Simulation summary

one oxygen atom introduced into the amorphous Ti$_{42}$C$_{17}$N$_{41}$ structure, one model cell, minimum-energy site, neighbouring Ti (1.75, 1.94 Å) and N (2.55 Å), no ZPE by PBEsol on rescaled r²SCAN geometries (remark: not checked against measurements; a cell of the glass isn't fully settled; a learned potential made the glass) => solution energy at the most stable site (per atom, from triplet O2 gas) -3.72 eV
one nitrogen atom introduced into the amorphous Ta$_{75}$Si$_{25}$ structure, single cell, lowest-energy configuration, local environment Ta (2.11, 2.14, 2.15, 2.18, 2.22, 2.32 Å), no ZPE by r²SCAN (remark: not checked against measurements; a learned potential made the glass) => solution energy at the most stable site (per atom, from N2 gas) -3.10 eV